When SnLaF7 (P21/c) is calculated with r2SCAN, the Sn 5p electron count per atom (filled states) is 0.6, the Sn 5p-band center vs. VBM (occupied states) is -3.08 eV, the F 2p electron count per atom (filled states) is 5.6 and the F 2p-band center vs. VBM (occupied states) is -1.31 eV.

We ran r2SCAN+rVV10 on BiAsN (C2/m) and found that its Bi 6s electron count per atom (filled states) is 1.9, its Bi 6s-band center vs. VBM (occupied states) is -10.95 eV, its Bi 6p electron count per atom (filled states) is 2.5, its Bi 6p-band center vs. VBM (occupied states) is -3.26 eV, its As 4s electron count per atom (filled states) is 1.8 and its As 4s-band center vs. VBM (occupied states) is -10.42 eV.

We ran r2SCAN on SrPd4CuSn2 (R-3m) and found that its Sn 5p electron count per atom (filled states) is 2.9 and its centre of gravity of the occupied Sn 5p states with respect to the Fermi energy is -3.41 eV.

When Ni9Cr2Mo (P4/mmm) is calculated with r2SCAN, the Mo 4d electron count per atom (filled states) is 5.4, the centre of gravity of the occupied Mo 4d states with respect to the Fermi energy is -3.78 eV, the Cr 3d electron count per atom (filled states) is 5.1, the centre of gravity of the occupied Cr 3d states with respect to the Fermi energy is -2.27 eV, the Ni 3d electron count per atom (filled states) is 8.8 and the centre of gravity of the occupied Ni 3d states with respect to the Fermi energy is -2.27 eV.